1. rhombohedral NaLaIn2I6 (space group R3, rhombohedral): PBEsol (remark: doubtful: two programs disagree under PBEsol) electron band mass 3.95 m₀